Simulation summary

Within rev-vdW-DF2, Mo(110)-adsorbed Si(CH3)2(OC(CH3)(CHC(CH3)(O))) (remark: this method missed its lab check) is found to have a formation energy referenced to gas-phase CH4, H2O, SiH4 and H2 of 1.79 eV.

SiH3SiH2 adsorbed on the Ru(0001) surface with 2.5 preadsorbed acetylacetonate ligands per nm² (1.59 nm² cell, acac: acetylacetonate) was studied in r²SCAN+rVV10//rev-vdW-DF2 (remark: the same calculation in rev-vdW-DF2 missed its lab check on clean surfaces; an adsorbate has partly split), where its E_form using SiH4 gas and H2 gas as references equals -4.04 eV.

Within rev-vdW-DF2, SiFI on Si-terminated NbSi2(10-12) (remark: this method missed its lab check; some starts fell apart, so it may be short-lived) is found to have a formation energy referenced to gas-phase HF, SiH4, HI and H2 of -2.63 eV.

a Si(CH3)2(N(C(CH3)(NCH3))(CH3)) surface species on the Ir (111) facet was studied in RPBE//rev-vdW-DF2 (remark: the same calculation in rev-vdW-DF2 missed its lab check), where its formation energy referenced to gas-phase CH4, NH3, SiH4 and H2 equals 5.16 eV.

Ir(CH2CHCH2)2(CH2CHCH) adsorbed on Al/Ir-terminated IrAl(110) was studied in r²SCAN+rVV10//rev-vdW-DF2 (remark: the same calculation in rev-vdW-DF2 missed its lab check), where its formation energy referenced to solid Ir and gas-phase CH4 and H2 equals 8.63 eV.

Within HISS, the interstitial O2 molecule in InGaZnO4 (amorphous) (at a site beside a void where it rests at charge 0 as a triplet O2 molecule, with O bonded to Zn at 2.47 Å, and O bonded to In at 2.52 Å, In at 2.59 Å, Fermi level at the conduction band minimum, against O2 gas) (remark: a learned potential made the glass; not checked against measurements, and a related check on crystals missed; without dispersion; one site in one model) is found to have a formation energy at charge 0 of 1.30 eV, a formation energy at charge -1 of -0.06 eV and a formation energy at charge -2 of -1.22 eV.

Within HSE, interstitial H near the interface of Si3N4 on the polar faces of Al0.25Ga0.75N (1.2 Å into the Al0.25Ga0.75N from interface 1, the metal face, (0001), of Al0.25Ga0.75N against Si3N4, bonded to 1 N at charge +1, bonded to 2 Al + 1 Ga at charge -1, Fermi level at the VBM of Al0.25Ga0.75N, against H2 molecules) (remark: one site in one model; its depth differs with its charge; not checked against measurements) is found to have a formation energy of the defect with charge q = -1 of 5.04 eV.

Within r²SCAN+rVV10//rev-vdW-DF2, SiH2CH3 on Si-terminated NiSi2(111) (remark: the same calculation in rev-vdW-DF2 missed its lab check) is found to have a formation energy E_f with respect to gaseous CH4, SiH4 and H2 of -0.58 eV.

cyclo[C(CCH3)CCHCHCH] adsorbed on Ni/Si-terminated NiSi(111) was studied in r²SCAN+rVV10//rev-vdW-DF2 (remark: the same calculation in rev-vdW-DF2 missed its lab check), where its E_form using CH4 gas and H2 gas as references equals 7.92 eV.

near-interfacial oxygen vacancy in the Al2O3/GaN(0001) system (0.8 Å into the amorphous Al2O3 from interface 1, the Ga face, (0001), of GaN against Al2O3, at a site bonded to 2 Al + 1 Ga, Fermi level at the VBM of GaN, against O2 molecules) was studied in HISS (remark: one site in one model; a lower structure may be missing; not checked against measurements), where its formation energy of the defect with charge q = +2 equals 0.67 eV.

Within rev-vdW-DF2, Al(C2H5) adsorbed on Al-terminated γ-TiAl(110) (remark: this method missed its lab check) is found to have a formation energy referenced to solid Al and gas-phase CH4 and H2 of 0.44 eV.

CCC adsorbed on Si-terminated TiSi(210) (axes b < c < a) was studied in RPBE//rev-vdW-DF2 (remark: the same calculation in rev-vdW-DF2 missed its lab check), where its E_form using CH4 gas and H2 gas as references equals 5.83 eV.

Within r²SCAN, interstitial H near the pseudomorphic Al0.5Ga0.5N/GaN(0001) interface (2.4 Å into the Al0.5Ga0.5N from interface 1, the Ga face, (0001), of GaN against Al0.5Ga0.5N, bonded to 1 N at charge +1, bonded to 2 Al + 1 Ga at charge -1, Fermi level at the VBM of GaN, against H2 molecules) (remark: one site in one model; not checked against measurements) is found to have a formation energy of the defect with charge q = 0 of 2.91 eV and a formation energy of the defect with charge q = -1 of 4.30 eV.

Within RPBE//rev-vdW-DF2, Mo(N(CH3)2)2N adsorbed on Mo/N-terminated β-Mo2N(001) (remark: the same calculation in rev-vdW-DF2 missed its lab check) is found to have a formation energy relative to Mo(s), CH4(g), NH3(g) and H2(g) of 4.46 eV.

SiH2OCH(CH2N(CH3)2)(CH3)* on Ni(111) was studied in rev-vdW-DF2 (remark: this method missed its lab check), where its formation energy with gas-phase CH4, NH3, H2O, SiH4 and H2 molecules as reference equals 1.54 eV.

Ti(CH3CH(CH3)O)4(NH2) adsorbed on N/Ti-terminated TiN(100) was studied in r²SCAN+rVV10//rev-vdW-DF2 (remark: the same calculation in rev-vdW-DF2 missed its lab check), where its formation energy relative to Ti(s), CH4(g), H2O(g), NH3(g) and H2(g) equals -0.43 eV.